Task: estimate the HSE06 result for interstitial O near the interface of amorphous Al2O3 on amorphous InGaZn4O7 (0.7 Å into the amorphous Al2O3 from interface 1, bonded to 1 Al + 3 Zn at charge +1, bonded to 1 Al + 1 Ga + 1 Zn at charge -2) (remark: one site in one model; the defect moves or rebonds away from this site; not converged with the cell's size; this method missed its lab check).
Answer: (0/-2) charge transition level above the VBM of amorphous InGaZn4O7 1.30 eV, E_CBM(a-InGaZn4O7) − ε(0/-2) 1.17 eV, (0/-2) charge transition level above the VBM of amorphous Al2O3 1.19 eV and E_CBM(a-Al2O3) − ε(0/-2) 4.25 eV